Compound & Symmetry & System & Functional & Remark & Result & expt. \\
\hline
orthorhombic MgCuO2 & Pmn2_1, no. 31 & (1 0 0) facet, 6.6 Å thick & DFT-PBE & - & ionization energy 5.59 eV & - \\
SnZrSrBaO$_{6}$ & Pmmm, No. 47 & - & DFT-PBEsol & - & mean electronic relative permittivity 4.528; long-wavelength refractive index (mean over directions) 2.128 & - \\
Sn$_{4}$Cu$_{3}$Au & C2/m, No. 12 & (0 1 0) facet, slab thickness = 4.3 Å & DFT-PBE & - & surface energy 0.67 J/m2 & - \\
WZ InP & - & (11$\bar{2}$0) facet, slab thickness = 4.2 Å & HSE06@PBE & - & electron affinity 3.33 eV & InP (F-43m): electron affinity = 4.4 eV (approximate value) \\
TiSnS4 & P2/m & sheet, 1 layer & DFT (LDA) & doubtful: it includes the strain energy of another functional's geometry & energy of formation -0.86 eV/atom & - \\
BiPtTe & P2$_{1}$3, No. 198 & (0 0 1) facet, slab thickness = 6.8 Å & MACE-MPA-0 (machine-learned potential) & - & surface energy 0.35 J/m2 & - \\
AlGaO$_{3}$ & R$\bar{3}$, No. 148 & (10$\bar{1}$1) facet, slab thickness = 4.0 Å & HSE06@PBE & - & electron affinity 3.15 eV & - \\
Zn$_{2}$Hg$_{2}$BeTe$_{5}$ & R3m, No. 160 & (11$\bar{2}$0) facet, slab thickness = 8.8 Å & DFT-PBE & - & electron affinity 4.03 eV & - \\
AlSc$_{2}$YN$_{4}$ & Cm, No. 8 & - & PET-OMAD-S (machine-learned potential) & - & energy of formation -1.73 eV/atom & - \\
delta′-Ti$_{2}$N & - & (1 1 0) facet, slab thickness = 4.4 Å & DFT-PBE & - & density of states within about 0.2 eV of the Fermi level 1.230 states/eV per atom & - \\
β-Ge$_{3}$N$_{4}$ & - & - & DFT (LDA) & doubtful: it includes the strain energy of another functional's geometry & energy of formation -0.41 eV/atom & Ge3N4 (phase not stated): formation enthalpy = -65.3 kJ/mol (298 K) \\
Ti & - & (0001) film, about 12 Å thick, with zirconium in place of the outermost titanium & AM05 & - & work function 2.82 eV & - \\
PdMnGe & P$\bar{6}$2m, No. 189 & cobalt atom occupying a manganese lattice site ($\mathrm{Co_{Mn}}$), substituted fraction x = 1/9 & DFT-PBEsol & - & substitution energy 0.39 eV & - \\
HfNiSi4 & R-3m & - & optB88-vdW & - & density of states within about 0.2 eV of the Fermi level 0.330 states/eV per atom & - \\
YInN2 & P4/mmm & Mg substituting for In, 1 in 8 & DFT-PBE & - & lattice constant a 3.403 Å; lattice constant c 4.813 Å; mean distance from the doped site to its 6 nearest neighbours 2.405 Å; change in volume per atom -0.746 % & - \\
FeB-type HfSi & Pnma, No. 62 & niobium atom occupying a hafnium lattice site ($\mathrm{Nb_{Hf}}$), substituted fraction x = 1/16 & PET-OMat-S (machine-learned potential) & - & substitution energy 0.44 eV & - \\
NbTaO$_{5}$ & Pmm2, No. 25 & neutral hydrogen interstitial defect ($\mathrm{H_{i}}$), 28-atom simulation cell & DFT-PBE & - & largest shift of a host atom 0.095 Å & - \\
Sc$_{3}$YB$_{8}$ & P6/mmm, No. 191 & - & DFT-r2SCAN & - & lattice constant a 6.373 Å; lattice constant c 3.629 Å & - \\
CuPt-ordered InGaAs2 & R3m & Sn substituting for Ga, 1 in 7 & DFT-r2SCAN & - & substitution energy 1.19 eV & - \\
Ni$_{4}$PdCo$_{5}$ & P3m1, No. 156 & - & SevenNet-l3i5 (machine-learned potential) & - & shear modulus (Hill average) 76.14 GPa; Young's modulus (Hill average) 202.7 GPa; elastic constant C11 323.4 GPa; elastic constant C12 180.4 GPa; elastic constant C13 105.2 GPa; elastic constant C33 373.3 GPa & - \\
Ga$_{2}$ZrScGe$_{2}$ & Amm2, No. 38 & (0 1 0) facet, slab thickness = 9.7 Å & DFT-r2SCAN & - & mean distance to the nearest neighbour 2.741 Å; distance between the film's outermost nuclei 8.882 Å; shortest distance between two atoms 2.516 Å & - \\
Si2CGe & R3m & (11-20) surface, 5.0 Å film & DFT-PBE & - & work function 4.83 eV & - \\
TiHfSi$_{2}$ & P2$_{1}$/m, No. 11 & (0 1 0) facet, slab thickness = 5.5 Å & DFT-r2SCAN & - & surface energy 1.93 J/m2 & - \\
In$_{3}$AsSb$_{2}$ & Imm2, No. 44 & - & revTPSS & - & computed band gap 0.00 eV & - \\